W₉Se₁₃S₁₇ in P1 / r²SCAN+rVV10 / calculated Eg: 1.54 eV
titanium sesquioxide in Fddd / HSE06 / calculated Eg: 0.00 eV [lab value: Ti2O3 (corundum, R-3c): band gap = 0.1 eV (approximate, low-temperature insulating phase)]
MgBa₃O₄ in P6̄m2 / r2SCAN / calculated Eg: 2.54 eV
GaScCuPN₄ in I4̄ / HSE06 / calculated Eg: 2.78 eV
IrAsO4 in P21/c / r²SCAN+rVV10 / calculated Eg: 0.38 eV
NiSr₃O₄ in I4̄3m / r²SCAN+U / calculated Eg: 3.25 eV
Bi₂S₅ in C2 / r²SCAN+rVV10 / calculated Eg: 0.54 eV
Au₅Mn in P3̄m1 / r2SCAN / calculated Eg: 0.00 eV
NiCo₄MgSi₂ in P4/mmm / PBEsol / calculated Eg: 0.00 eV
CrMn₃NaSe₅ in Ama2 / HSE06 / calculated Eg: 1.40 eV
MoIr₂O₇ in P2₁/c / r²SCAN+rVV10 / calculated Eg: 0.00 eV
Sb₂O in R3̄m / HSE06 with spin-orbit coupling / calculated Eg: 0.00 eV